r2SCAN+rVV10 gives InCp adsorbed on hydroxylated α-Al2O3(0001), with 15.3 bridging OH per nm² (coverage 0.73 per nm², intact) (remark: not checked against measurements) an electronic adsorption energy ΔE_ads, exothermic negative of -0.57 eV.
RPA@PBEsol//r2SCAN+rVV10 gives MoOCl4 on α-cristobalite SiO2(101) with 4.9 single silanols per nm² (coverage 0.61 per nm², intact) (remark: not checked against measurements) an electronic adsorption energy ΔE_ads, exothermic negative of -0.75 eV.
ωB97M-V//r2SCAN+rVV10 predicts that Hf(OtBu)4 adsorbed on amorphous HfO2 with 6.7 OH per nm² (coverage 0.42 per nm², intact) (remark: not checked against measurements; one small patch, and a learned potential made the glass) has an electronic adsorption energy ΔE_ads, exothermic negative of -2.72 eV.
rev-vdW-DF2//r2SCAN+rVV10 gives Ti(OMe)4 adsorbed on bare Si(100), with buckled dimers (p(2×2)) (coverage 0.85 per nm², intact) (remark: the same calculation in r2SCAN+rVV10 missed its lab check; counts from the monomer, though the vapour can be largely dimers) an electronic adsorption energy ΔE_ads, exothermic negative of -2.42 eV.